Simulation summary

## YRuGa4 (space group Pmma)
r2SCAN meta-GGA results
colour CIELAB (L*): 77
colour CIELAB (a*): -1
colour CIELAB (b*): 1
colour CIELAB (C*): 1